Computed values

compound	space group	functional	remark	highest polar LO phonon frequency [1/cm]
cubic LaAlO3	-	r2SCAN meta-GGA	-	741
YBiOSe2	P4/nmm, No. 129	r²SCAN and r²SCAN+rVV10	-	550
ScAl2CON	R-3m, No. 166	r2SCAN meta-GGA	-	833
La2MoO6	C2/c, No. 15	r2SCAN meta-GGA	-	869
Ca2AlVO6	C2/m, No. 12	r2SCAN meta-GGA	-	805
PbTm2Se4	Pnma, No. 62	r²SCAN and r²SCAN+rVV10	-	224
Ba2TbSbO6	Fm-3m, No. 225	r2SCAN meta-GGA	has imaginary modes	713
BaMg2V2O8	R-3, No. 148	r2SCAN meta-GGA	-	966
TiS2	R-3m, No. 166	r²SCAN and r²SCAN+rVV10	-	396
BaErCuSe3	Cmcm, No. 63	r²SCAN and r²SCAN+rVV10	-	215
SiSe2	P21/c, No. 14	r²SCAN and r²SCAN+rVV10	-	486
CaP2	P21/c	r2SCAN meta-GGA	-	439
VSe4	C2/c, No. 15	r²SCAN+rVV10 and HSE06	-	345
Lu2Hf2O7	C2/m, No. 12	r2SCAN meta-GGA	-	948
Bi2SnTe4	R-3m, No. 166	r²SCAN and r²SCAN+rVV10	-	142
Ca2TeF2	I4/mmm, No. 139	r2SCAN meta-GGA	-	419
Ba3MnSb2O9	C2/c	r²SCAN+U and HSE06	-	722
Ag3Sn2Ge3P6	I-43m, No. 217	r2SCAN meta-GGA	-	375
C6H12CaO14P2	P-1, No. 2	r²SCAN and r²SCAN+rVV10	-	3624
DyAsTe	Pnma	r2SCAN meta-GGA	-	174
elpasolite Cs2NaYF6	-	r2SCAN meta-GGA	-	453
MnTiSnO6	P42nm, No. 102	r²SCAN+U and HSE06	-	792
ScAl2F9	P-3m1	r2SCAN meta-GGA	-	769
Co3MnSe4	P-43m, No. 215	r²SCAN+U and PBEsol+U	-	270